DFT results

Q: What does DFT-PBEsol give for Se4 Si3 in Pbam (+1.6% uniaxial strain along [010], other dimensions held) (remark: doubtful: a control may not isolate what it is meant to, or may not be quite as described)?
A: The energy relative to the unstrained cell is 1.611 meV/atom and the uniaxial stress, positive in tension is 1.376 GPa.

Task: estimate the MACE-MPA-0 (machine-learned potential) result for Mn1 Ni5 in Cmmm (+2.25% shear strain between [100] and [010]).
Answer: energy relative to the unstrained cell 2.165 meV/atom and shear stress 2.739 GPa

Task: estimate the GAM result for RbScGeCl6 in P312 (-2.25% biaxial strain in the (10-10) plane, other dimensions held).
Answer: energy relative to the unstrained cell 5.253 meV/atom and mean in-plane stress, positive in tension -0.887 GPa

Q: What does AM05 give for Br2 K1 in C2/m (+4.5% biaxial strain in the (100) plane)?
A: The energy relative to the unstrained cell is 5.867 meV/atom and the mean in-plane stress, positive in tension is 0.476 GPa.

Task: estimate the PET-MAD-S 1.6 (machine-learned potential) result for Al2 In1 N3 in Imm2 (+1.2% biaxial strain in the (001) plane).
Answer: energy relative to the unstrained cell 2.600 meV/atom and mean in-plane stress, positive in tension 2.871 GPa

Q: What does PET-OMat-S (machine-learned potential) give for CsCl-type CoSi in Pm-3m (+0.5% uniaxial strain along [001])?
A: The energy relative to the unstrained cell is 0.037 meV/atom and the uniaxial stress, positive in tension is 0.154 GPa.

Q: What does DFT-r2SCAN give for Ag3 Ti1 in P6_3/mmc (-1% biaxial strain in the (0001) plane) (remark: doubtful)?
A: The energy relative to the unstrained cell is 2.487 meV/atom and the mean in-plane stress, positive in tension is -2.297 GPa.

Task: estimate the DFT-r2SCAN result for Ca1 O1 S1 Zn1 in P6_3mc (-1.5% uniaxial strain along [11-20]).
Answer: energy relative to the unstrained cell 1.307 meV/atom and uniaxial stress, positive in tension -1.629 GPa

Q: What does MACE-MPA-0 (machine-learned potential) give for CuPt-ordered Ga2PAs (+1% biaxial strain in the (0001) plane, other dimensions held)?
A: The energy relative to the unstrained cell is 2.465 meV/atom and the mean in-plane stress, positive in tension is 1.736 GPa.

Q: What does PET-MAD-S 1.6 (machine-learned potential) give for zinc-blende ZnS in F-43m (+3% uniaxial strain along [110], other dimensions held)?
A: The energy relative to the unstrained cell is 6.658 meV/atom and the uniaxial stress, positive in tension is 3.612 GPa.

Q: What does CHGNet 0.3.0 (machine-learned potential) give for wurtzite ZnTe (+1.8% shear strain between [1-100] and [11-20])?
A: The energy relative to the unstrained cell is 0.197 meV/atom and the shear stress is 0.128 GPa.

Q: What does SevenNet-0+D3(BJ) (machine-learned potential) give for O1 Sb2 Sr4 in I4mm (+2% uniaxial strain along [001]) (remark: doubtful)?
A: The energy relative to the unstrained cell is 2.072 meV/atom and the uniaxial stress, positive in tension is 1.048 GPa.

Q: What does DFT-r2SCAN give for Hf2 N3 Na1 in P-3m1 (-0.5% biaxial strain in the (0001) plane)?
A: The energy relative to the unstrained cell is 0.983 meV/atom and the mean in-plane stress, positive in tension is -2.525 GPa.

Q: What does MACE-MPA-0 (machine-learned potential) give for Ga1 Hf1 Mg1 Zn1 in Pmmm (+2.25% biaxial strain in the (010) plane)?
A: The energy relative to the unstrained cell is 7.055 meV/atom and the mean in-plane stress, positive in tension is 2.681 GPa.

Q: What does DFT-r2SCAN give for GaAl2N3 in I-4m2 (-4.5% uniaxial strain along [001], other dimensions held)?
A: The energy relative to the unstrained cell is 20.93 meV/atom and the uniaxial stress, positive in tension is -13.54 GPa.

Q: What does DFT-PBEsol give for Al1 Zn3 in C2/m (-1% biaxial strain in the (010) plane) (remark: doubtful: the k-mesh, or the interpolation on it, may be too coarse)?
A: The energy relative to the unstrained cell is 1.443 meV/atom and the mean in-plane stress, positive in tension is -1.333 GPa.